DFT results

Calculations on ZnTe (F-43m) with a substitutional indium concentration of 1.1×10²¹ cm⁻³ (6.25% of the zinc sublattice) (neutral dopants in a periodic supercell, lattice constants fixed at the undoped r2SCAN+rVV10 values, without SOC) with r²SCAN (remark: not checked against measurements; its carriers are neither clearly free nor bound) yield a mean energy of the minority-spin In s level in the conduction band (above the valence band edge) of 2.10 eV, a bottom of the minority-spin In s level in the conduction band (above the valence band edge) of 1.81 eV, a top of the minority-spin In s level in the conduction band (above the valence band edge) of 2.20 eV, a filling of the minority-spin In s level in the conduction band of 5 % and a share on In of the minority-spin In s level in the conduction band of 36 %.